With HSE06 hybrid DFT, we obtain for a niobium-on-silicon substitution in ZnSiAsP (space group Cc) a transition level above valence band (+1/0) of 0.46 eV, a transition level below conduction band (+1/0) of 1.35 eV, a transition level above valence band (0/-1) of 1.30 eV and a transition level below conduction band (0/-1) of 0.51 eV.
With HSE06 hybrid DFT, we obtain for hydrogen at an interstitial site in lanthanum monosilicate (space group C2/c) a transition level above valence band (+1/-1) of 4.12 eV and a transition level below conduction band (+1/-1) of 2.16 eV.